Relaxed structures from a DFT study of interstitial Be at the 90° Shockley partial in Si (Fd-3m)

They can include metastable forms and reference structures, such as a clean host or a free molecule. Learned potentials proposed many of the starting structures, and made any amorphous part.

The defect in the dipole's cell (BeSi576, charge +2), relaxed in r2SCAN:
577
Lattice="18.8433 -18.9121 -0.0004 21.0148 18.9121 -0.0003 0 0 15.3992" pbc="T T T"
Si 16.446 -12.997 0.035
Si 23.086 -12.98 0.04
Si 18.665 -12.206 0.032
Si 25.261 -12.139 0.038
Si 11.928 -9.844 0.023
Si 7.475 -6.646 0.043
Si 9.707 -5.784 0.04
Si 30.663 3.458 0.016
Si 30.696 5.854 0.016
Si 32.939 6.669 0.027
Si 26.251 9.067 -0.002
Si 28.488 9.869 0.025
Si 15.188 12.155 0.038
Si 21.766 12.202 0.024
Si 17.38 12.932 0.006
Si 23.977 12.998 0.037
Si 17.321 15.264 0.005
Si 21.007 -16.148 0.086
Si 16.547 -15.358 0.074
Si 9.698 -3.368 0.061
Si 31.929 -2.877 0.101
Si 5.075 -2.744 0.095
Si 38.04 -0.414 0.118
Si 35.82 0.395 0.071
Si 35.345 2.736 0.079
Si 8.64 2.9 0.125
Si 4.34 3.576 0.092
Si 23.883 15.358 0.073
Si 19.468 16.137 0.059
Si 4.738 -0.39 0.246
Si 2.481 0.406 0.169
Si 9.086 0.622 0.525
Si 32.423 -0.61 0.554
Si 11.355 0.628 1.421
Si 15.739 -0.398 1.694
Si 28.888 -0.436 1.748
Si 24.662 0.409 1.728
Si 19.895 -3.55 1.835
Si 13.149 -3.474 1.821
Si 26.463 -3.544 1.844
Si 15.449 -2.744 1.821
Si 22.132 -2.74 1.832
Si 22.401 -0.39 1.77
Si 18 0.391 1.762
Si 18.277 2.74 1.822
Si 24.949 2.756 1.839
Si 11.769 2.91 1.783
Si 20.512 3.545 1.837
Si 27.24 3.506 1.848
Si 13.984 3.594 1.806
Si 14.048 5.933 1.847
Si 15.272 -12.257 1.949
Si 15.269 -9.871 1.919
Si 21.95 -9.839 1.918
Si 28.517 -9.796 1.872
Si 17.507 -9.077 1.912
Si 10.81 -9.023 1.949
Si 24.149 -9.024 1.913
Si 30.729 -6.789 1.87
Si 17.549 -6.708 1.875
Si 24.176 -6.677 1.879
Si 13.085 -5.855 1.874
Si 19.784 -5.912 1.871
Si 26.387 -5.891 1.866
Si 28.68 -2.789 1.856
Si 34.683 -0.636 1.86
Si 20.626 5.902 1.872
Si 27.32 5.883 1.889
Si 16.256 6.693 1.871
Si 22.856 6.7 1.882
Si 9.681 6.799 1.863
Si 16.286 9.035 1.912
Si 22.898 9.062 1.916
Si 11.9 9.805 1.87
Si 18.485 9.832 1.915
Si 25.127 9.852 1.927
Si 17.69 -16.152 1.999
Si 19.888 -15.35 2.002
Si 19.782 -12.995 1.961
Si 21.982 -12.194 1.959
Si 10.828 -6.618 1.952
Si 32.922 -6.054 1.997
Si 6.321 -5.881 1.974
Si 32.939 -3.721 2.021
Si 6.25 -3.51 2.009
Si 35.12 -2.93 1.964
Si 8.47 -2.646 2.022
Si 31.726 2.699 2.003
Si 5.434 2.771 2.027
Si 34.072 3.413 1.978
Si 7.562 3.663 2.037
Si 34.043 5.827 1.955
Si 7.503 5.995 1.967
Si 29.577 6.648 1.953
Si 29.602 9.049 1.952
Si 18.462 12.182 1.95
Si 25.111 12.221 1.958
Si 20.655 12.986 1.957
Si 20.558 15.338 1.99
Si 22.747 16.148 2.005
Si 1.417 -0.407 2.091
Si 39.02 0.401 2.071
Si 5.803 0.424 2.196
Si 31.044 0.416 2.206
Si 8.084 -0.309 2.384
Be 32.625 -1.187 2.73
Si 12.373 -0.304 3.417
Si 14.665 0.403 3.594
Si 27.794 0.389 3.631
Si 12.028 -2.646 3.737
Si 19.074 -0.405 3.694
Si 25.584 -0.394 3.71
Si 21.327 0.405 3.705
Si 14.991 2.747 3.723
Si 10.768 3.759 3.734
Si 18.623 -9.859 3.84
Si 25.225 -9.82 3.842
Si 14.161 -9.057 3.84
Si 20.841 -9.061 3.836
Si 27.424 -9.045 3.8
Si 14.195 -6.673 3.802
Si 20.873 -6.703 3.801
Si 27.424 -6.722 3.79
Si 29.65 -6.053 3.791
Si 16.449 -5.908 3.794
Si 23.088 -5.897 3.798
Si 29.642 -3.741 3.757
Si 16.55 -3.544 3.752
Si 23.183 -3.544 3.766
Si 18.811 -2.757 3.756
Si 25.4 -2.747 3.76
Si 28.299 2.709 3.813
Si 21.594 2.756 3.761
Si 17.213 3.532 3.751
Si 23.85 3.553 3.77
Si 17.32 5.888 3.791
Si 23.96 5.915 3.805
Si 10.774 6.064 3.776
Si 12.993 6.738 3.776
Si 19.536 6.687 3.801
Si 26.21 6.69 3.82
Si 19.576 9.043 3.837
Si 12.998 9.06 3.799
Si 26.25 9.067 3.85
Si 15.202 9.809 3.848
Si 21.788 9.844 3.846
Si 21.002 -16.153 3.934
Si 16.511 -15.383 3.901
Si 16.425 -13.017 3.876
Si 23.079 -12.99 3.889
Si 18.648 -12.222 3.875
Si 25.252 -12.155 3.886
Si 11.922 -9.856 3.869
Si 7.477 -6.649 3.893
Si 9.708 -5.785 3.889
Si 9.7 -3.369 3.91
Si 5.074 -2.746 3.945
Si 37.855 -0.431 3.937
Si 35.517 0.347 3.932
Si 35.293 2.717 3.896
Si 4.335 3.57 3.941
Si 30.678 5.837 3.909
Si 32.926 6.651 3.884
Si 28.489 9.866 3.879
Si 15.187 12.139 3.914
Si 21.764 12.203 3.88
Si 17.363 12.956 3.889
Si 23.976 12.997 3.888
Si 23.881 15.355 3.924
Si 19.447 16.143 3.919
Si 31.791 -2.911 4.011
Si 2.481 0.404 4.018
Si 8.642 2.899 3.974
Si 30.629 3.434 3.954
Si 17.293 15.299 3.951
Si 4.74 -0.392 4.096
Si 31.157 -0.589 4.438
Si 9.091 0.622 4.373
Si 11.359 0.629 5.271
Si 28.904 -0.652 5.377
Si 15.741 -0.399 5.545
Si 18.002 0.389 5.615
Si 24.577 0.426 5.644
Si 11.769 2.911 5.633
Si 28.517 -9.795 5.723
Si 30.736 -6.788 5.73
Si 17.554 -6.699 5.724
Si 24.148 -6.708 5.728
Si 13.086 -5.857 5.723
Si 19.787 -5.908 5.723
Si 26.354 -5.947 5.714
Si 26.402 -3.615 5.684
Si 13.151 -3.475 5.67
Si 19.891 -3.55 5.689
Si 28.619 -2.946 5.679
Si 15.45 -2.745 5.671
Si 22.125 -2.742 5.69
Si 22.349 -0.389 5.656
Si 18.277 2.737 5.673
Si 24.925 2.767 5.708
Si 20.511 3.543 5.69
Si 27.211 3.529 5.737
Si 13.984 3.594 5.656
Si 14.047 5.933 5.698
Si 20.626 5.901 5.723
Si 16.256 6.69 5.723
Si 22.856 6.699 5.735
Si 9.682 6.8 5.713
Si 11.902 9.807 5.724
Si 17.664 -16.155 5.834
Si 19.869 -15.359 5.843
Si 13.077 -13.025 5.809
Si 19.769 -13.004 5.806
Si 15.305 -12.219 5.799
Si 21.97 -12.207 5.805
Si 21.935 -9.854 5.766
Si 15.287 -9.846 5.768
Si 17.519 -9.063 5.761
Si 10.811 -9.027 5.799
Si 24.132 -9.049 5.762
Si 10.829 -6.621 5.801
Si 32.914 -5.988 5.824
Si 6.323 -5.882 5.823
Si 34.157 3.511 5.834
Si 27.31 5.898 5.756
Si 7.503 5.995 5.817
Si 29.57 6.654 5.826
Si 16.285 9.031 5.767
Si 22.899 9.061 5.766
Si 29.601 9.052 5.811
Si 18.483 9.83 5.768
Si 25.128 9.852 5.779
Si 18.458 12.18 5.809
Si 25.113 12.221 5.808
Si 20.647 12.995 5.806
Si 20.551 15.352 5.847
Si 32.894 -3.65 5.922
Si 6.253 -3.511 5.856
Si 35.015 -2.77 5.855
Si 8.473 -2.646 5.87
Si 1.37 -0.408 5.904
Si 38.944 0.394 5.874
Si 31.922 2.682 5.867
Si 5.436 2.771 5.874
Si 7.564 3.664 5.885
Si 22.742 16.151 5.851
Si 34.572 -0.434 5.963
Si 5.812 0.426 6.039
Si 8.09 -0.309 6.231
Si 32.301 0.346 6.234
Si 12.373 -0.304 7.267
Si 28 0.327 7.373
Si 14.666 0.404 7.446
Si 25.713 -0.4 7.498
Si 27.42 -6.734 7.642
Si 29.641 -6.059 7.646
Si 16.452 -5.907 7.646
Si 29.652 -3.755 7.626
Si 16.549 -3.544 7.605
Si 23.195 -3.538 7.616
Si 18.81 -2.757 7.612
Si 25.417 -2.746 7.605
Si 12.029 -2.647 7.587
Si 19.058 -0.405 7.561
Si 21.302 0.408 7.584
Si 14.989 2.748 7.574
Si 28.373 2.672 7.618
Si 21.587 2.757 7.62
Si 17.212 3.529 7.602
Si 23.84 3.56 7.636
Si 10.768 3.76 7.584
Si 17.32 5.884 7.641
Si 10.774 6.065 7.627
Si 12.993 6.74 7.627
Si 16.448 -12.992 7.729
Si 23.075 -12.993 7.736
Si 18.664 -12.206 7.727
Si 25.249 -12.16 7.735
Si 11.927 -9.85 7.721
Si 18.633 -9.846 7.692
Si 25.22 -9.827 7.692
Si 14.167 -9.052 7.69
Si 20.849 -9.053 7.687
Si 27.418 -9.053 7.652
Si 14.197 -6.67 7.653
Si 20.879 -6.696 7.653
Si 7.478 -6.646 7.746
Si 23.094 -5.893 7.65
Si 9.71 -5.786 7.739
Si 30.707 5.805 7.747
Si 23.956 5.92 7.662
Si 19.535 6.685 7.651
Si 26.205 6.699 7.681
Si 32.941 6.662 7.734
Si 19.577 9.04 7.685
Si 12.999 9.06 7.652
Si 26.25 9.074 7.706
Si 15.197 9.83 7.688
Si 21.787 9.845 7.693
Si 28.489 9.871 7.734
Si 15.174 12.166 7.741
Si 21.765 12.205 7.724
Si 17.351 12.987 7.727
Si 23.976 13.001 7.734
Si 20.995 -16.153 7.774
Si 16.545 -15.352 7.76
Si 9.701 -3.37 7.759
Si 31.774 -2.876 7.841
Si 5.077 -2.743 7.789
Si 37.933 -0.402 7.833
Si 2.468 0.403 7.833
Si 35.345 2.759 7.769
Si 8.641 2.9 7.823
Si 30.707 3.387 7.775
Si 4.331 3.567 7.785
Si 17.264 15.34 7.774
Si 23.885 15.36 7.768
Si 19.434 16.157 7.773
Si 4.731 -0.39 7.924
Si 35.67 0.402 7.854
Si 9.091 0.623 8.222
Si 31.316 -0.601 8.256
Si 11.357 0.63 9.121
Si 29.062 -0.611 9.198
Si 15.735 -0.399 9.402
Si 26.434 -3.587 9.535
Si 13.149 -3.474 9.522
Si 19.902 -3.545 9.54
Si 28.649 -2.895 9.523
Si 15.449 -2.744 9.523
Si 22.14 -2.738 9.541
Si 22.41 -0.389 9.487
Si 17.994 0.39 9.478
Si 24.673 0.408 9.454
Si 18.272 2.738 9.528
Si 24.961 2.755 9.543
Si 11.768 2.913 9.484
Si 20.505 3.544 9.545
Si 13.982 3.598 9.507
Si 15.294 -9.837 9.62
Si 21.945 -9.843 9.617
Si 28.517 -9.797 9.575
Si 17.526 -9.055 9.613
Si 10.814 -9.023 9.649
Si 24.142 -9.037 9.613
Si 30.741 -6.787 9.58
Si 17.56 -6.693 9.576
Si 24.164 -6.694 9.579
Si 13.087 -5.855 9.574
Si 19.794 -5.903 9.575
Si 26.37 -5.924 9.564
Si 27.26 3.496 9.552
Si 14.045 5.938 9.551
Si 20.624 5.9 9.573
Si 27.33 5.876 9.59
Si 16.254 6.695 9.567
Si 22.851 6.704 9.587
Si 9.68 6.799 9.564
Si 16.284 9.038 9.604
Si 22.898 9.065 9.616
Si 11.901 9.809 9.576
Si 18.482 9.838 9.608
Si 25.125 9.86 9.629
Si 18.459 12.19 9.638
Si 17.697 -16.139 9.689
Si 19.892 -15.345 9.695
Si 13.089 -13.01 9.662
Si 19.785 -12.991 9.657
Si 15.317 -12.207 9.651
Si 21.982 -12.197 9.656
Si 10.829 -6.618 9.652
Si 32.921 -5.986 9.671
Si 6.321 -5.875 9.671
Si 32.876 -3.653 9.738
Si 6.253 -3.505 9.704
Si 35.007 -2.769 9.7
Si 8.473 -2.644 9.718
Si 39.055 0.417 9.724
Si 31.96 2.66 9.727
Si 5.429 2.771 9.723
Si 34.178 3.531 9.688
Si 7.559 3.663 9.734
Si 7.501 5.994 9.667
Si 29.589 6.637 9.66
Si 29.608 9.043 9.655
Si 25.111 12.227 9.656
Si 20.653 12.994 9.65
Si 20.562 15.349 9.682
Si 22.752 16.152 9.697
Si 1.435 -0.4 9.76
Si 34.633 -0.422 9.816
Si 5.799 0.424 9.88
Si 8.081 -0.308 10.075
Si 32.363 0.326 10.107
Si 12.367 -0.304 11.118
Si 28.075 0.331 11.205
Si 25.776 -0.392 11.346
Si 14.658 0.404 11.297
Si 12.026 -2.646 11.437
Si 19.086 -0.404 11.404
Si 21.347 0.404 11.42
Si 14.986 2.747 11.424
Si 10.765 3.762 11.435
Si 18.642 -9.837 11.543
Si 25.226 -9.819 11.543
Si 14.171 -9.046 11.541
Si 20.858 -9.045 11.539
Si 27.423 -9.042 11.502
Si 14.2 -6.666 11.504
Si 20.89 -6.688 11.504
Si 27.432 -6.721 11.492
Si 29.651 -6.039 11.493
Si 16.455 -5.903 11.496
Si 23.107 -5.883 11.501
Si 29.667 -3.733 11.47
Si 16.554 -3.54 11.455
Si 23.214 -3.527 11.469
Si 18.817 -2.754 11.461
Si 25.439 -2.733 11.456
Si 28.395 2.676 11.466
Si 21.599 2.756 11.462
Si 17.208 3.536 11.453
Si 23.855 3.551 11.468
Si 17.316 5.892 11.49
Si 23.962 5.913 11.503
Si 10.773 6.068 11.478
Si 12.99 6.748 11.482
Si 19.533 6.686 11.498
Si 26.211 6.69 11.513
Si 19.577 9.04 11.525
Si 12.997 9.071 11.507
Si 26.251 9.069 11.546
Si 15.203 9.82 11.534
Si 21.787 9.846 11.542
Si 21.003 -16.148 11.632
Si 16.568 -15.337 11.612
Si 16.462 -12.979 11.58
Si 23.08 -12.988 11.589
Si 18.677 -12.196 11.578
Si 25.253 -12.153 11.587
Si 11.931 -9.843 11.573
Si 7.476 -6.643 11.59
Si 9.708 -5.784 11.588
Si 9.698 -3.368 11.61
Si 5.079 -2.742 11.641
Si 35.809 0.427 11.629
Si 35.376 2.771 11.61
Si 30.728 3.391 11.614
Si 4.336 3.572 11.64
Si 30.718 5.81 11.595
Si 32.95 6.671 11.585
Si 28.488 9.874 11.571
Si 15.19 12.15 11.574
Si 21.767 12.204 11.571
Si 17.365 12.975 11.566
Si 23.977 13.001 11.585
Si 17.293 15.324 11.589
Si 23.888 15.36 11.617
Si 19.458 16.151 11.608
Si 31.804 -2.889 11.684
Si 38.028 -0.399 11.651
Si 2.496 0.409 11.699
Si 8.638 2.902 11.673
Si 4.747 -0.388 11.786
Si 9.08 0.623 12.072
Si 31.391 -0.617 12.151
Si 11.349 0.628 12.971
Si 29.129 -0.581 13.064
Si 15.739 -0.398 13.244
Si 22.438 -0.387 13.34
Si 18 0.392 13.313
Si 24.713 0.408 13.301
Si 11.765 2.91 13.333
Si 28.522 -9.785 13.426
Si 30.743 -6.753 13.437
Si 17.564 -6.689 13.426
Si 24.176 -6.684 13.431
Si 13.086 -5.854 13.424
Si 19.798 -5.899 13.424
Si 26.385 -5.908 13.414
Si 26.459 -3.571 13.388
Si 13.149 -3.474 13.371
Si 19.908 -3.541 13.39
Si 28.675 -2.856 13.368
Si 15.449 -2.743 13.371
Si 22.148 -2.734 13.389
Si 18.277 2.74 13.372
Si 24.959 2.758 13.386
Si 20.512 3.546 13.387
Si 27.246 3.509 13.38
Si 13.98 3.594 13.356
Si 14.045 5.933 13.397
Si 20.625 5.903 13.42
Si 27.323 5.885 13.432
Si 16.252 6.696 13.42
Si 22.856 6.7 13.431
Si 9.683 6.808 13.416
Si 11.9 9.833 13.434
Si 17.693 -16.142 13.548
Si 13.104 -12.998 13.512
Si 19.784 -12.99 13.511
Si 15.328 -12.199 13.501
Si 21.983 -12.193 13.509
Si 15.299 -9.831 13.471
Si 21.95 -9.839 13.47
Si 17.53 -9.051 13.463
Si 10.812 -9.02 13.498
Si 24.148 -9.029 13.464
Si 10.828 -6.616 13.502
Si 32.945 -6.013 13.508
Si 6.321 -5.88 13.521
Si 35.058 -2.795 13.515
Si 34.828 -0.427 13.548
Si 34.206 3.544 13.535
Si 7.505 6 13.519
Si 29.575 6.663 13.487
Si 16.283 9.039 13.457
Si 22.899 9.062 13.463
Si 29.602 9.059 13.495
Si 18.487 9.822 13.453
Si 25.127 9.853 13.476
Si 18.47 12.166 13.475
Si 25.111 12.222 13.506
Si 20.657 12.989 13.5
Si 20.57 15.344 13.526
Si 22.757 16.151 13.547
Si 19.891 -15.345 13.553
Si 32.934 -3.692 13.551
Si 6.25 -3.508 13.557
Si 8.47 -2.645 13.57
Si 1.444 -0.399 13.619
Si 39.065 0.416 13.583
Si 31.988 2.707 13.577
Si 5.434 2.774 13.577
Si 7.563 3.667 13.587
Si 5.802 0.426 13.744
Si 32.639 0.411 13.821
Si 8.082 -0.308 13.933
Si 12.369 -0.304 14.966
Si 14.662 0.404 15.143
Si 28.137 0.355 15.079
Si 19.077 -0.403 15.244
Si 25.811 -0.392 15.209
Si 27.464 -6.674 15.344
Si 16.452 -5.905 15.345
Si 23.105 -5.882 15.349
Si 29.715 -3.594 15.342
Si 16.551 -3.542 15.303
Si 23.216 -3.526 15.317
Si 18.813 -2.754 15.306
Si 25.445 -2.729 15.304
Si 12.026 -2.646 15.287
Si 21.331 0.407 15.251
Si 14.989 2.747 15.272
Si 28.364 2.709 15.3
Si 21.597 2.757 15.309
Si 17.212 3.534 15.299
Si 23.855 3.552 15.315
Si 10.767 3.759 15.284
Si 17.319 5.889 15.339
Si 10.774 6.064 15.326
Si 12.993 6.739 15.326
Si 19.535 6.688 15.349
Si 13 9.06 15.348
Si 18.635 -9.846 15.394
Si 25.241 -9.799 15.393
Si 14.166 -9.05 15.391
Si 20.852 -9.049 15.389
Si 27.443 -9.009 15.353
Si 14.198 -6.668 15.354
Si 20.888 -6.69 15.353
Si 29.684 -5.94 15.353
Si 23.961 5.914 15.352
Si 26.211 6.688 15.364
Si 19.576 9.044 15.382
Si 15.201 9.82 15.393
Si 21.788 9.844 15.392
